Simulation summary

crystal, system, method, remark, result
Al_Ga point defect close to the interface of amorphous Al2O3 on amorphous InGa3Zn2O8, "1.1 Å into the amorphous InGa3Zn2O8 from interface 1, at a site bonded to 4 O, Fermi level at the VBM of amorphous InGa3Zn2O8, against fcc Al and α-Ga", HISS, one site in one model; includes a wider rearrangement of the stack; not converged with the cell's size; a hybrid's energy for a metal is a doubtful reference; not checked against measurements, formation energy (charge 0) -2.95 eV
interstitial H near the interface of HfO2 on GaN(0001), "0.1 Å into the GaN from interface 2, the N face, (000-1), of GaN against HfO2, bonded to 1 N at charge +1, bonded to 2 Hf at charge -1, Fermi level at the VBM of GaN, against H2 molecules", HISS, "one site in one model; the H stays a proton, with its electrons on the stack's own atoms; not checked against measurements", formation energy (charge 0) 1.12 eV
HfCpCl adsorbed on Si-terminated HfSi(210) (axes b < c < a), -, optB88-vdW//rev-vdW-DF2, the same calculation in rev-vdW-DF2 missed its lab check, "formation energy (against Hf(s), CH4(g), HCl(g) and H2(g)) 1.61 eV"
iPr-amd adsorbed on Al-terminated Ni2Al3(10-11), "iPr-amd: N,N'-diisopropylacetamidinate", rev-vdW-DF2, this method missed its lab check, "formation energy (against CH4(g), NH3(g) and H2(g)) 4.22 eV"
oxygen interstitial close to the amorphous HfO2/amorphous Al2O3 interface, "5.8 Å into the amorphous HfO2 from interface 1, bonded to 3 Hf + 1 O at charge +2, bonded to 4 Hf at charge -2, Fermi level at the VBM of amorphous HfO2, against O2 molecules", HISS, one site in one model; includes a wider rearrangement of the stack; the defect moves or rebonds away from this site; not converged with the cell's size; its depth differs with its charge; not checked against measurements, formation energy (charge -1) 3.03 eV; formation energy (charge -2) 4.43 eV
interstitial O in amorphous In-Ga-Zn oxide (In:Ga:Zn = 1:2:1), "at a site where it rests at charge 0 as a peroxide ion, with O bonded to Zn at 2.03 Å, In at 2.17 Å, and O bonded to In at 2.18 Å, In at 2.25 Å, In at 2.52 Å, Fermi level at the conduction band minimum, against ½O2", HISS, "a learned potential made the glass; not checked against measurements, and a related check on crystals missed; one site in one model; a lower form exists", formation energy (charge -2) -3.14 eV
oxygen interstitial (O_i) in the vicinity of the SiO2–4H-SiC(11-20) interface, "0.8 Å into the amorphous SiO2 from interface 1, bonded to 2 Si at charge 0, bonded to 2 Si at charge -2, Fermi level at the VBM of 4H-SiC, against O2 molecules", hybrid DFT (HSE06), one site in one model; its rebonding leaves an atom further out short of a bond; its depth differs with its charge; not checked against measurements, formation energy (charge -1) 1.36 eV
Al(CH3)2_ad on the NiAl(110) facet terminated by both Al and Ni and already bearing CH2CHCH2 at a surface density of 3.2 nm⁻², 0.94 nm² cell, RPBE//rev-vdW-DF2, the same calculation in rev-vdW-DF2 missed its lab check on clean surfaces, "formation energy (against Al(s), CH4(g) and H2(g)) 1.42 eV; change in adsorption energy from the clean surface (positive if weaker) 0.60 eV"